## Ir₂B₃ (P6₃/mmc, No. 194)
MACE-MPA-0 (machine-learned potential) results
remark: doubtful: it relaxed to a cell whose proportions differ from the given one's by over 8%
incompressibility: 298 GPa

## PbBe₂ZnSe₄ (Pm, No. 6)
SevenNet-l3i5 (machine-learned potential) results
E_f: -0.54 eV atom⁻¹